DFT results

According to r2SCAN+U, Cu2MnSnO4 in P2/m has an elastic shear modulus of 40 GPa and a Young's modulus of elasticity of 109 GPa.